Calculated properties

With HSE06 hybrid DFT, we obtain for MnNb(PO4)2 (space group P21/m) a theoretical minimum direct energy gap of 2.08 eV.
With HSE06 hybrid DFT, we obtain for monoclinic PuRbGeSe₃ (space group P2₁/m) a theoretical minimum direct energy gap of 1.29 eV.